Ga4Se3 (space group Pnnm) (temperature: 300, bands: hse06, carriers: holes, doping: 19) was studied in phonons at Γ and the response to a field (r2SCAN+rVV10), where its DC dielectric constant specified in the AMSET settings equals 24.0 and its effective polar optical phonon energy ħω_po equals 18 meV.
Within phonons at Γ and the response to a field (r2SCAN+rVV10), tetradymite Bi2Te2S (temperature: 600, bands: hse06, carriers: holes, doping: 19) is found to have a DC dielectric constant specified in the AMSET settings of 59.8 and an effective polar optical phonon energy ħω_po of 23 meV.
Within phonons at Γ and the response to a field (r2SCAN+rVV10), CuGa2AsTe2 (space group I-4m2) is found to have a DC dielectric constant specified in the AMSET settings of 14.1 and an effective polar optical phonon energy ħω_po of 28 meV.
Within phonons at Γ and the response to a field (r2SCAN+rVV10), PbBrCl (lead bromochloride) (space group Pnma) is found to have a DC dielectric constant specified in the AMSET settings of 45.9 and an effective polar optical phonon energy ħω_po of 19 meV.
Mg2ZnBN3 (space group P6_3/mmc) was studied in phonons at Γ and the response to a field (r2SCAN), where its DC dielectric constant specified in the AMSET settings equals 8.4 and its effective polar optical phonon energy ħω_po equals 69 meV.
Within phonons at Γ and the response to a field (r2SCAN), Ag2ZnIn2S5 (space group Cm) is found to have a DC dielectric constant specified in the AMSET settings of 9.7 and an effective polar optical phonon energy ħω_po of 34 meV.
Within phonons at Γ and the response to a field (r2SCAN+rVV10), zinc blende ZnS is found to have a DC dielectric constant specified in the AMSET settings of 8.4 and an effective polar optical phonon energy ħω_po of 43 meV.
Bi3SbO7 (space group P-1) was studied in phonons at Γ and the response to a field (r2SCAN), where its DC dielectric constant specified in the AMSET settings equals 37.5 and its effective polar optical phonon energy ħω_po equals 46 meV.
Within phonons at Γ and the response to a field (r2SCAN+rVV10), La3InTe6 (space group Cmc2_1) is found to have a DC dielectric constant specified in the AMSET settings of 14.4 and an effective polar optical phonon energy ħω_po of 20 meV.
Within phonons at Γ and the response to a field (r2SCAN), ZnSiAsP (space group I2_12_12_1) is found to have a DC dielectric constant specified in the AMSET settings of 11.9 and an effective polar optical phonon energy ħω_po of 42 meV.
Within phonons at Γ and the response to a field (r2SCAN+rVV10), KAgSe (space group P4/nmm) is found to have a DC dielectric constant specified in the AMSET settings of 12.1 and an effective polar optical phonon energy ħω_po of 18 meV.
Ba2InO3I (space group P4/nmm) was studied in phonons at Γ and the response to a field (r2SCAN), where its DC dielectric constant specified in the AMSET settings equals 17.9 and its effective polar optical phonon energy ħω_po equals 32 meV.
kesterite Ag2ZnGeS4 was studied in phonons at Γ and the response to a field (r2SCAN), where its DC dielectric constant specified in the AMSET settings equals 9.2 and its effective polar optical phonon energy ħω_po equals 34 meV.
Within phonons at Γ and the response to a field (r2SCAN), Y3Au3Sb4 (space group I-43d) is found to have a DC dielectric constant specified in the AMSET settings of 30.8 and an effective polar optical phonon energy ħω_po of 14 meV.
Within phonons at Γ and the response to a field (r2SCAN), CaZn2P2 (space group P-3m1) is found to have a DC dielectric constant specified in the AMSET settings of 17.5 and an effective polar optical phonon energy ħω_po of 41 meV.
RbAgHfTe3 (space group P2_1/m) was studied in phonons at Γ and the response to a field (r2SCAN+rVV10), where its DC dielectric constant specified in the AMSET settings equals 16.4 and its effective polar optical phonon energy ħω_po equals 16 meV.